We ran DFT-LDA on a neutral vacant Cs site (Va_Cs) in cesium tantalum bromide Cs2TaBr6 in Fm-3m, cubic (36-atom supercell, referenced to the pure elements) (remark: doubtful: it includes the strain energy of another functional's geometry) and found that its defect formation enthalpy ΔHf is 3.23 eV.
When a neutral vacant Sb site (Va_Sb) (site 2 of 6) in In3Ga4AsSb6 in P1, triclinic (28-atom supercell, referenced to the pure elements) is calculated with r2SCAN meta-GGA, the defect formation enthalpy ΔHf is 2.51 eV.
We ran rSCAN on a neutral vacant C site (Va_C) in Si4C in C2, monoclinic (40-atom simulation cell, Si-rich chemical potentials) (remark: doubtful: it includes the strain energy of another functional's geometry) and found that its defect formation enthalpy ΔHf is 2.80 eV.
When a neutral vanadium-on-P antisite in a sheet of VPO5 (28-atom supercell, referenced to the pure elements) is calculated with DFT-LDA (remark: doubtful: it includes the strain energy of another functional's geometry), the defect formation enthalpy ΔHf is -0.02 eV.
When a neutral Ta-on-Pt antisite (Ta_Pt) in intermetallic Ta4Pt in I4/m, tetragonal (25-atom simulation cell, Ta-rich chemical potentials) is calculated with HSE06 hybrid DFT (remark: doubtful: it includes the strain energy of another functional's geometry), the defect formation enthalpy ΔHf is -0.26 eV.
When neutral interstitial Cu (Cu_i) in copper thallium sulfide Cu4TlS3 in P4/mmm, tetragonal (32-atom supercell, referenced to the pure elements) is calculated with GGA-PBEsol, the defect formation enthalpy ΔHf is 0.58 eV.
When a neutral N vacancy (next to 3 Al and 1 Ga) in YGaAl6N8 in P-42m (32-atom cell, from the pure elements) is calculated with r²SCAN+D3(BJ), the defect formation enthalpy ΔHf is 5.62 eV.
We ran HSE06 hybrid DFT on a neutral vacant Sr site (Va_Sr) in SrBiAsO5 in P-1, triclinic (32-atom supercell, referenced to the pure elements) and found that its defect formation enthalpy ΔHf is 10.98 eV.
When a neutral Ge-on-Si antisite (next to 1 Ge and 3 Sn) in Sn2GeSi in Pm (24-atom cell, from the pure elements) is calculated with HSE06 hybrid DFT (remark: doubtful: it includes the strain energy of another functional's geometry), the defect formation enthalpy ΔHf is -0.21 eV.
We ran rev-vdW-DF2 on neutral interstitial Sn (Sn_i) in tin platinum sulfide SnPtS4 in P-3m1, trigonal (36-atom supercell, referenced to the pure elements) (remark: doubtful) and found that its defect formation enthalpy ΔHf is 0.77 eV.
We ran PET-OMAD-S (machine-learned potential) on a neutral Ti-on-Al antisite (next to 3 Al, 1 Cu and 8 Ti) in Ti5Cu2Al3 in P-1 (30-atom cell, from the pure elements) and found that its defect formation enthalpy ΔHf is 0.91 eV.
When a neutral vacant Pt site (Va_Pt) in intermetallic ZrMnPt2 in P4/mmm, tetragonal (32-atom supercell, referenced to the pure elements) is calculated with r2SCAN meta-GGA, the defect formation enthalpy ΔHf is 2.68 eV.